We ran r²SCAN on N substituting for O (site 3 of 3) in La2CrO6 (space group C2/c) (1/24 substitution) and found that its net magnetic moment of the simulation cell (spin only) is 1 Bohr magnetons and its maximum site-projected spin moment is 0.792 Bohr magnetons. When the (010) surface of InAlBSb3 (space group Imm2) (4.2 Å film) is calculated with v2-sregTM, the E_vac − E_CBM is 3.93 eV. We ran HISS on the (0 1 0) facet of AuGaS2 (space group Cc) (t_film = 16.8 Å) and found that its calculated lowest direct bandgap is 2.838 eV. We ran vdW-DF2 on HfZr3In4N8 (space group I4mm) and found that its calculated electronic band gap is 0.00 eV. We ran LDA on a two-dimensional crystal of CrS2 (space group R3m) (layer count 2) and found that its cleavage energy is 0.19 J m-2. When Ti4Mo2Si5 (space group C2/c) is calculated with PBEsol, the density of states within about 0.4 eV of the Fermi energy is 0.508 states/eV per atom. When Lu substituting for Zr in cubic MgZrF6 (1/4 substitution) is calculated with r²SCAN+rVV10, the net magnetic moment of the simulation cell (spin only) is 1 Bohr magnetons and the maximum site-projected spin moment is 0.216 Bohr magnetons. We ran HISS+SOC on Rb3CoH6 (space group Fm-3m) and found that its calculated lowest direct bandgap is 5.370 eV. We ran SCAN+rVV10 on a two-dimensional crystal of Hf3SnSe8 (space group P2/m) (1 ML) and found that its E_vac − E_CBM is 5.85 eV. When a neutral La-on-Ag antisite (16-fold site) in LaAg5 (space group F-43m) (24-atom cell) is calculated with BEEF-vdW, the density of states within about 0.4 eV of the Fermi energy is 0.612 states/eV per atom. When a neutral W vacancy (site 3 of 4) in W5Mo7 (space group P2/m) (supercell of 24 atoms, under tungsten-rich conditions) is calculated with MACE-MPA-0 (machine-learned potential), the defect formation enthalpy ΔHf is 3.22 eV. We ran r²SCAN+rVV10 on P substituting for Se (next to 1 Mn and 2 Pt) in a sheet of MnPt2Se6 (1/18 substitution) (remark: doubtful) and found that its E_vac − E_CBM is 5.29 eV. We ran r²SCAN on Sr8TeSe3H8 (space group C2/m) and found that its enthalpy of mixing ΔH_mix from the I4/mmm end members Sr2TeH2 and Sr2SeH2 is 6.761 meV per atom. We ran r²SCAN+D3(BJ) on a neutral Hf vacancy (site 2 of 3) in Hf3S4Te2 (space group P3m1) (cell size N_atoms = 36) (remark: doubtful: the cell, or its vacuum, may be too small for this result) and found that its mean outward relaxation of the nearest neighbours around the defect is 0.345 Å and its maximum host-atom displacement is 1.327 Å. When Hg substituting for Al (site 2 of 2) in Sc2GaAl2N5 (space group R3m) (1/8 substitution) is calculated with optB86b-vdW (remark: doubtful), the net magnetic moment of the simulation cell (spin only) is 0.375 Bohr magnetons and the maximum site-projected spin moment is 0.053 Bohr magnetons. We ran r²SCAN on Hf substituting for Ti in TiRh4Zn2Al (space group P4/mmm) (1/4 substitution) (remark: doubtful) and found that its energy of substitution is -0.11 eV.